First-principles data

Calculations on K2NaCaI5 (Cmc2_1) with r2SCAN+rVV10 yield a mean net atomic charge of K from Bader analysis of 0.84 e, a mean net atomic charge of Na from Bader analysis of 0.85 e, a mean net atomic charge of Ca from Bader analysis of 1.53 e and a mean net atomic charge of I from Bader analysis of -0.81 e.
Calculations on CaEu2AsBr3 (P4/mmm) with r2SCAN+rVV10 yield a mean net atomic charge of Ca from Bader analysis of 1.50 e, a mean net atomic charge of Eu from Bader analysis of 1.44 e, a mean net atomic charge of As from Bader analysis of -1.92 e and a mean net atomic charge of Br from Bader analysis of -0.82 e.
Calculations on Fe5O4F8 (Cmmm) with r2SCAN+U yield a mean net atomic charge of Fe from Bader analysis of 2.07 e, a mean net atomic charge of O from Bader analysis of -1.10 e and a mean net atomic charge of F from Bader analysis of -0.74 e.
With r2SCAN+rVV10, we obtain for K2AtCl (R-3m) a mean net atomic charge of K from Bader analysis of 0.83 e, a mean net atomic charge of At from Bader analysis of -0.79 e and a mean net atomic charge of Cl from Bader analysis of -0.87 e.
Calculations on Sc2MgZr (R3m) with r2SCAN yield a mean net atomic charge of Sc from Bader analysis of 0.75 e, a mean net atomic charge of Mg from Bader analysis of -0.40 e and a mean net atomic charge of Zr from Bader analysis of -1.10 e.
With r2SCAN, we obtain for CaRuO4F (C2/m) a mean net atomic charge of Ca from Bader analysis of 1.67 e, a mean net atomic charge of Ru from Bader analysis of 2.32 e, a mean net atomic charge of O from Bader analysis of -0.79 e and a mean net atomic charge of F from Bader analysis of -0.81 e.
With r2SCAN+U, we obtain for Y2AlVO6 (P2_1/c) a mean net atomic charge of Y from Bader analysis of 2.23 e, a mean net atomic charge of Al from Bader analysis of 2.59 e, a mean net atomic charge of V from Bader analysis of 1.92 e and a mean net atomic charge of O from Bader analysis of -1.50 e.
Calculations on Ti4CuGaN2 (P-6m2) with r2SCAN yield a mean net atomic charge of Ti from Bader analysis of 1.46 e, a mean net atomic charge of Cu from Bader analysis of -1.07 e, a mean net atomic charge of Ga from Bader analysis of -1.00 e and a mean net atomic charge of N from Bader analysis of -1.89 e.
Calculations on RbAgSrCl4 (P2_1/m) with r2SCAN+rVV10 yield a mean net atomic charge of Rb from Bader analysis of 0.87 e, a mean net atomic charge of Ag from Bader analysis of 0.50 e, a mean net atomic charge of Sr from Bader analysis of 1.64 e and a mean net atomic charge of Cl from Bader analysis of -0.75 e.
Calculations on Ba2GeO2Te2 (P2_1/m) with r2SCAN+rVV10 yield a mean net atomic charge of Ba from Bader analysis of 1.50 e, a mean net atomic charge of Ge from Bader analysis of 1.35 e, a mean net atomic charge of O from Bader analysis of -1.36 e and a mean net atomic charge of Te from Bader analysis of -0.81 e.
With r2SCAN+U, we obtain for AgCu2PdF8 (C2/m) a mean net atomic charge of Ag from Bader analysis of 1.24 e, a mean net atomic charge of Cu from Bader analysis of 1.44 e, a mean net atomic charge of Pd from Bader analysis of 1.40 e and a mean net atomic charge of F from Bader analysis of -0.69 e.
With r2SCAN+U, we obtain for PrCrTeO6 (P-31c) a mean net atomic charge of Pr from Bader analysis of 2.38 e, a mean net atomic charge of Cr from Bader analysis of 1.89 e, a mean net atomic charge of Te from Bader analysis of 3.43 e and a mean net atomic charge of O from Bader analysis of -1.28 e.